compound, symmetry, case, method, calculated bandgap energy [eV]
K2HOBr(100) slab, "P21/m, monoclinic", t_film = 12.6 Å, DFT-PBEsol, 3.4